DFT results

According to r2SCAN, NbLaBaO5 (#194) has a mass per unit volume of 5.47 g/cc, a ΔE vs. competing phases of 291 meV per atom and an energy of cohesion of 6.41 eV atom⁻¹.